How well do first-principles methods describe NaCu4S4 (P-3m1)?

Lattice constant a: calculated: PBEsol 3.774 Å; r²SCAN 3.795 Å; PBE 3.834 Å | expt.: 3.83 Å
Lattice constant c: calculated: r²SCAN 12.05 Å; PBE 12.23 Å; PBEsol 12.02 Å | expt.: 12.07 Å